The (105) surface of Sc3GeSe2 in Immm was studied in r2SCAN, where its specific surface energy equals 0.74 J/m^2.

Within r²SCAN+rVV10, B2C2Mg in Pbcn, #60 is found to have a heat of formation of -0.20 eV per atom.

Within r²SCAN+rVV10, Pd2Te3 in P63/mmc, #194 (non-spin-polarized) is found to have a computed band gap of 0.00 eV.

The (10-1) surface plane of CrIr2MoO10 in P1, #1 was studied in r2SCAN, where its specific surface energy equals 1.01 J/m^2.

O6RuY2Zn in P212121, #19 was studied in r2SCAN (remark: the magnetic order is undecided), where its magnetic moment equals 0.20 μB/atom.

V3CoNi2Si3 in Pnma was studied in r2SCAN, where its bulk elastic modulus equals 174 GPa.

The (11-22) surface plane of CoFe2Sb3 in P63/mmc, #194 was studied in r2SCAN, where its WF equals 4.57 eV.

Within r2SCAN, IrMn2Pt in P4/mmm, #123 is found to have a volumetric mass density of 14.59 g/cc, an energy relative to the most stable decomposition products of 48 meV atom⁻¹, a cohesive energy (E_coh) of 5.38 eV per atom and a DOS(E_F) of 0.78 per eV per atom.

Within r²SCANh, GaO12SbTi4 in Immm, #71 is found to have a magnetic moment of 0.00 μB/atom.

Within r2SCAN, the (110) surface of Pd2CuHg in P4/mmm is found to have a WF of 4.67 eV.

Within r2SCAN, Al2MnSn in Pmmn, #59 is found to have a largest site-resolved magnetic moment of 3.23 Bohr magnetons, a magnetization of 0.00 T, an absolute spin polarisation at the Fermi level of 0.00 % and a min(E_non-FM) − E_FM of -102 meV per magnetic atom.

Within r2SCAN, Cs2ZnMn2TeF6 in C2221 is found to have a largest altermagnetic band splitting of 0.56 eV, an average altermagnetic spin splitting of 0.153 eV and an E(lowest non-altermagnetic order) − E(lowest altermagnetic order) of 3.6 meV per magnetic atom.

RhIrAl2 in P4/mmm was studied in r2SCAN, where its cell volume per atom equals 13.3 Å³/atom.

The (001) surface plane of B3Fe5 in I4/mcm, #140 was studied in r2SCAN, where its WF equals 4.87 eV.

TiWF6 in P-1 was studied in r²SCAN+U (remark: the magnetic order is undecided), where its largest site-resolved magnetic moment equals 1.51 Bohr magnetons, its magnetization equals 0.00 T and its min(E_non-FM) − E_FM equals 0.0 meV per magnetic atom.

HfMoSnTe6 in P1, #1 was studied in r²SCAN+rVV10, where its cell volume per atom equals 30.1 Å³/atom.